{"compound": "substitutional N at a site 4.6 Å below the Ru(10-10) surface", "system": "optimized geometry has N off its nominal site", "method": "rev-vdW-DF2", "N height above the topmost atoms of the clean surface [Å]": -4.58, "shift of N from its lattice site [Å]": 1.03, "closest nitrogen–ruthenium contact distance [Å]": 1.94, "N Bader charge [e]": -0.81, "maximum host-atom displacement Δr_max [Å]": 0.06}
{"compound": "transition state for N diffusion into Si-terminated ZrSi2(021)", "system": "axes c < a < b, 1.6 N atoms/nm², between its most stable site up to 2.58 Å deep and that 2.58 to 5.16 Å deep", "method": "rev-vdW-DF2", "N height above the topmost atoms of the clean surface [Å]": -3.42, "closest nitrogen–silicon contact distance [Å]": 1.76, "closest nitrogen–zirconium contact distance [Å]": 2.13, "N Bader charge [e]": -2.11}
{"compound": "N(ads) on the Si-terminated (111) face of NiSi2", "system": "2.0 nitrogen atoms per square nanometre, energetically most favourable site", "method": "rev-vdW-DF2", "N height above the topmost atoms of the clean surface [Å]": 1.03, "closest nitrogen–silicon contact distance [Å]": 1.77, "closest nitrogen–nickel contact distance [Å]": 2.09, "N Bader charge [e]": -1.78}
{"compound": "substitutional N at a site 4.6 Å below the Pt(111) surface", "system": "optimized geometry has N off its nominal site", "method": "rev-vdW-DF2", "N height above the topmost atoms of the clean surface [Å]": -3.36, "shift of N from its lattice site [Å]": 1.22, "closest nitrogen–platinum contact distance [Å]": 1.95, "N Bader charge [e]": -0.53, "maximum host-atom displacement Δr_max [Å]": 0.09}
{"compound": "N_Ni defect at a site 4.0 Å under the (111) surface of ferromagnetically ordered Ni", "system": "optimized geometry has N off its nominal site", "method": "rev-vdW-DF2", "N height above the topmost atoms of the clean surface [Å]": -4.96, "shift of N from its lattice site [Å]": 1.71, "closest nitrogen–nickel contact distance [Å]": 1.81, "N Bader charge [e]": -0.88, "change in the slab's magnetic moment [μB]": -2.7, "maximum host-atom displacement Δr_max [Å]": 0.10}
{"compound": "surface-bound atomic nitrogen on aluminum (111)", "system": "2.0 nitrogen atoms per square nanometre, energetically most favourable site", "method": "rev-vdW-DF2", "N height above the topmost atoms of the clean surface [Å]": -0.24, "closest nitrogen–aluminum contact distance [Å]": 1.87, "N Bader charge [e]": -2.40}
{"compound": "substitutional N at a site 1.2 Å below the Rh(110) surface", "system": "optimized geometry has N off its nominal site", "method": "rev-vdW-DF2", "remark": "metastable, as a structure with a displaced host atom lies lower", "N height above the topmost atoms of the clean surface [Å]": 0.34, "shift of N from its lattice site [Å]": 1.60, "closest nitrogen–rhodium contact distance [Å]": 1.89, "N Bader charge [e]": -0.69, "maximum host-atom displacement Δr_max [Å]": 0.62}
{"compound": "N_Al defect 4.3 Å beneath the Al/Rh-terminated (110) surface of RhAl", "system": "optimized geometry has N off its nominal site", "method": "rev-vdW-DF2", "N height above the topmost atoms of the clean surface [Å]": -3.25, "shift of N from its lattice site [Å]": 1.54, "closest nitrogen–aluminum contact distance [Å]": 1.83, "closest nitrogen–rhodium contact distance [Å]": 2.05, "N Bader charge [e]": -1.22, "maximum host-atom displacement Δr_max [Å]": 0.38}
{"compound": "N in place of one Ta atom 0.8 Å below the Si-terminated TaSi2(10-12) surface", "system": "N relaxes off the site", "method": "rev-vdW-DF2", "remark": "a host atom moved far off its site; metastable, as a structure with a displaced host atom lies lower", "N height above the topmost atoms of the clean surface [Å]": -1.32, "shift of N from its lattice site [Å]": 1.55, "closest nitrogen–silicon contact distance [Å]": 1.79, "closest nitrogen–tantalum contact distance [Å]": 1.98, "N Bader charge [e]": -1.88, "maximum host-atom displacement Δr_max [Å]": 1.41}
{"compound": "substitutional N at the Si site 0.4 Å below the Sc-terminated ScSi(010) surface", "system": "axes c < a < b, N relaxes off the site", "method": "rev-vdW-DF2", "remark": "run without spin, though it may be magnetic; a host atom moved far off its site", "N height above the topmost atoms of the clean surface [Å]": 0.78, "shift of N from its lattice site [Å]": 1.47, "closest nitrogen–scandium contact distance [Å]": 1.99, "N Bader charge [e]": -1.63, "maximum host-atom displacement Δr_max [Å]": 1.46}
{"compound": "nitrogen interstitial in the subsurface region of Mo(110)", "system": "1.8 N nm⁻², minimum-energy subsurface site no deeper than 2.15 Å", "method": "rev-vdW-DF2", "N height above the topmost atoms of the clean surface [Å]": -0.79, "closest nitrogen–molybdenum contact distance [Å]": 1.94, "N Bader charge [e]": -1.41}
{"compound": "substitutional N at the Ti site 4.0 Å below the Al-terminated Al3Ti(110) surface", "system": "optimized geometry has N off its nominal site", "method": "rev-vdW-DF2", "N height above the topmost atoms of the clean surface [Å]": -5.32, "shift of N from its lattice site [Å]": 1.83, "closest nitrogen–aluminum contact distance [Å]": 1.93, "closest nitrogen–titanium contact distance [Å]": 1.98, "N Bader charge [e]": -2.30, "maximum host-atom displacement Δr_max [Å]": 0.21}